With r2SCAN, we obtain for Nb on Al's site in V2AlC in P63/mmc an atomic magnetic moment of niobium of 0 μ_B, a defect relaxation volume of 4.1 Å³, a d_min(Nb-V) of 2.75 Å and a d_min(Nb-Al) of 2.88 Å.